formula; system; functional; remark; bulk-averaged out-of-plane polar cation–anion offset Δz_bulk [Å]
wurtzite-structured AlN(0001) thin film with ruthenium (0001) top and bottom electrodes shorted together; 6 cation planes thick, hcp Ru strained to fit the film, abrupt single-domain model; r2SCAN+rVV10; not checked against measurements; 0.59